Simulation summary

Formula; Symmetry; Case; Method; Remark; Energy of substitution [eV]
GaIn5As2Sb4; Pm; germanium substituting for antimony (site 4 of 4), 1 in every 8 substituted; r2SCAN+SOC; doubtful: it includes the strain energy of another functional's geometry; 0.60
L12 NbRu3; Pm-3m; Pd substituting for Nb, 1 in 8; HSE; doubtful; 2.44
GaNb2C; R-3m; indium substituting for gallium, 1 in every 7 substituted; PET-MAD-S 1.6 (machine-learned potential); -; 0.39
V7Ta3Ge6; P-62m; indium substituting for germanium (next to 2 Ge, 2 Ta and 7 V), 1 in every 12 substituted; GGA-PBEsol; -; 2.03